Formula; Space group; System; Method; Result
Ga2AlZn3Hf; C2/c; -; PET-MAD-S 1.6 (machine-learned potential); "shear modulus (Hill average) 47.65 GPa; Young's modulus (Hill average) 120.6 GPa; highest zone-centre vibration of the computed cell 316.0 cm⁻¹; energy relative to the C2/m order with 67% unlike pairs 0.450 meV/atom; Poisson's ratio (Hill average) 0.265; longitudinal speed of sound in a polycrystal 4.548 km/s"
AgSr2Sb; Fm-3m; -; PET-OMat-S (machine-learned potential); "shear modulus (Hill average) 20.32 GPa; Young's modulus (Hill average) 50.39 GPa; elastic constant C11 65.16 GPa; elastic constant C12 15.91 GPa; elastic constant C44 17.86 GPa; Poisson's ratio (Hill average) 0.240"
TiVAs2; Pmc2_1; -; MACE-MPA-0 (machine-learned potential); "shear modulus (Hill average) 45.01 GPa; Young's modulus (Hill average) 112.7 GPa; Poisson's ratio (Hill average) 0.252; longitudinal speed of sound in a polycrystal 4.621 km/s; transverse speed of sound in a polycrystal 2.662 km/s; elastic Debye temperature 347.4 K"
CrCo8; I4/mmm; -; SevenNet-0 (machine-learned potential); "shear modulus (Hill average) 57.14 GPa; Young's modulus (Hill average) 148.4 GPa; elastic constant C11 214.4 GPa; elastic constant C12 38.35 GPa; elastic constant C13 106.4 GPa; elastic constant C33 181.9 GPa"
ZnHgSeTe; P3m1; -; PET-MAD-S 1.6 (machine-learned potential); "shear modulus (Hill average) 17.95 GPa; Young's modulus (Hill average) 47.74 GPa; elastic constant C11 73.23 GPa; elastic constant C12 33.32 GPa; elastic constant C13 29.87 GPa; elastic constant C33 89.25 GPa"
ordered Y2Si0.5Ge0.5Te; Cmmm; -; PET-OMat-S (machine-learned potential); "shear modulus (Hill average) 33.97 GPa; Young's modulus (Hill average) 86.81 GPa; Poisson's ratio (Hill average) 0.278; longitudinal speed of sound in a polycrystal 4.516 km/s; transverse speed of sound in a polycrystal 2.506 km/s; elastic Debye temperature 276.0 K"
SnAg3Pt12; P4/mmm; -; MACE-MPA-0 (machine-learned potential); "shear modulus (Hill average) 52.81 GPa; Young's modulus (Hill average) 144.6 GPa; elastic constant C11 230.8 GPa; elastic constant C12 158.5 GPa; elastic constant C13 163.2 GPa; elastic constant C33 229.1 GPa"
SnMgNa2S4; I-42m; -; PET-MAD-S 1.6+D3(BJ) (machine-learned potential); "shear modulus (Hill average) 15.56 GPa; Young's modulus (Hill average) 40.73 GPa; elastic constant C11 50.72 GPa; elastic constant C12 29.90 GPa; elastic constant C13 11.72 GPa; elastic constant C33 121.7 GPa"
ordered MgMnS1.5Te0.5; R3m; -; PET-OMat-S (machine-learned potential); "shear modulus (Hill average) 16.95 GPa; Young's modulus (Hill average) 45.67 GPa; elastic constant C11 77.99 GPa; elastic constant C12 37.52 GPa; elastic constant C13 34.01 GPa; elastic constant C33 82.07 GPa"
Ba2Cd2AsSbF2; P4mm; -; DFT-PBEsol; "shear modulus (Hill average) 25.49 GPa; Young's modulus (Hill average) 64.76 GPa; elastic constant C11 102.3 GPa; elastic constant C12 21.95 GPa; elastic constant C13 33.73 GPa"
Sc4P3Bi; Pm-3m; in the Y4P3Bi lattice; DFT-PBEsol; "shear modulus (Hill average) 35.22 GPa; Young's modulus (Hill average) 82.17 GPa; elastic constant C11 86.14 GPa; elastic constant C12 18.55 GPa; elastic constant C44 36.20 GPa; Poisson's ratio (Hill average) 0.167"
Cd2SnSTe2; P-3m1; -; PET-OMat-S (machine-learned potential); "shear modulus (Hill average) 18.85 GPa; Young's modulus (Hill average) 50.11 GPa; elastic constant C11 71.97 GPa; elastic constant C12 37.05 GPa; elastic constant C13 37.42 GPa; elastic constant C33 73.40 GPa"